Calculated properties

Task: estimate the HSE06 result for Ga replacing Si in low quartz (silica).
Answer: M_tot (q = +1) 2 μB, M_tot (q = 0) 1 μB and M_tot (q = -1) 0 μB

Task: estimate the r²SCAN+rVV10 with HSE06 band edges result for an interstitial H atom in molybdenum sulfide selenide (MoSeS) (space group #164) (growth conditions giving the lowest defect formation energy) (remark: further charges may be stable).
Answer: defect formation energy at mid-gap 1.85 eV

Q: What does r²SCAN give for the (100) surface of Zn4P6N12Se (space group I-43m) (ending in half a plane of P over 2 Zn, from the bulk band edges)?
A: The ionization potential is 6.69 eV.

Task: estimate the r²SCAN+rVV10 result for Ba3Pd (space group #63).
Answer: cell volume per atom 44.8 A^3/atom

Task: estimate the r²SCAN result for a (100)-oriented La3GaOS5 surface (space group #62) (terminated by S over Ga).
Answer: specific surface energy 0.83 J m⁻²

Task: estimate the HSE06 result for Mg replacing Al in orthorhombic silver aluminate (remark: further charges may be stable).
Answer: (0/1-) level relative to the valence band maximum 0.67 eV and (0/1-) level's depth below the conduction band minimum 1.72 eV

Q: What does r²SCAN+rVV10 with HSE06 band edges give for Mg replacing In in InAl2Sb3 (space group #9) (growth conditions giving the lowest defect formation energy)?
A: The defect formation energy at mid-gap is 0.08 eV.

Task: estimate the DD-RSH-CAM result for Cl replacing S in IrPS (space group #198).
Answer: (1+/0) level relative to the valence band maximum 2.10 eV and (1+/0) level's depth below the conduction band minimum 0.42 eV

Q: What does r²SCAN give for Ca10O(PO4)6 (space group P-6)?
A: The cell volume per atom is 12.9 A^3/atom.

Task: estimate the HSE06 result for a pair made of F replacing O and a missing O atom in ordered Hf0.5Zr0.5O2 (space group #7) (compositionally ordered alloy).
Answer: metastable (0/1-) level relative to the valence band maximum 5.09 eV, metastable (0/1-) level's depth below the conduction band minimum 0.49 eV, metastable (1-/2-) level relative to the valence band maximum 5.08 eV, metastable (1-/2-) level's depth below the conduction band minimum 0.50 eV, metastable (2-/3-) level relative to the valence band maximum 5.09 eV and metastable (2-/3-) level's depth below the conduction band minimum 0.50 eV

Q: What does r²SCAN+rVV10 with HSE06 band edges give for a missing Cd atom in Mg2Cd3TeS4 (space group #119) (Wyck. 4e, frac. coords [0, 0, 0.19]) (remark: further charges may be stable)?
A: The 0–0 transition energy for electron capture starting from charge state -1 is 0.50 eV, the lattice reorganization energy λ (e⁻ capture, initial q = -1) is 0.31 eV, the mean phonon energy of the q → q − 1 electron-capture transition with q = -1 is 23 meV, the lower bound on the Huang–Rhys factor S for electron capture in charge state -1 is 13.7 and the classical activation energy for non-radiative electron capture by a centre of charge -1 is 0.03 eV.

Task: estimate the r²SCAN result for the (010) surface plane of dihafnium nitride (Hf2N) (space group #58) (terminated by half a layer of N over Hf).
Answer: work function φ 3.94 eV

Q: What does HSE06 give for Ti on Hf's site next to interstitial N in monoclinic HfO2 (space group P21/c) (remark: a lower state of Ti_Hf–N_i(-4) may be missing; Ti_Hf–N_i can rearrange into a lower defect)?
A: The M_tot (q = -4) is 1 μB.

Q: What does r²SCAN with HSE06 band edges give for Pr replacing Al in zinc-blende aluminum nitride?
A: The 0–0 transition energy for electron capture starting from charge state +1 is 3.52 eV, the lattice reorganization energy λ (e⁻ capture, initial q = +1) is 0.70 eV, the mean phonon energy of the q → q − 1 electron-capture transition with q = +1 is 72 meV, the lower bound on the Huang–Rhys factor S for electron capture in charge state +1 is 9.7, the classical activation energy for non-radiative electron capture by a centre of charge +1 is 2.83 eV and the peak emission energy Eem for electron capture at charge +1 (if radiative) is 2.82 eV.

Task: estimate the r²SCAN+rVV10 result for a (001)-oriented NbSbF10 surface (space group #2) (terminated by F over F).
Answer: specific surface energy 0.14 J m⁻²

Q: What does r²SCAN with HSE06 band edges give for Zn on the Te site in ZnBe3Te4 (space group #215) (growth conditions giving the lowest defect formation energy)?
A: The defect formation energy at mid-gap is 3.49 eV.